* Cd4S2SeTe (Cm), -1% biaxial strain in the (001) plane: PBEsol calculated min. direct gap 0.363 eV
* In2BSbAs2 (Imm2), -0.75% biaxial strain in the (001) plane: LDA energy relative to the unstrained structure 0.935 meV atom⁻¹, direction-averaged in-plane stress σip (positive for tension) -0.844 GPa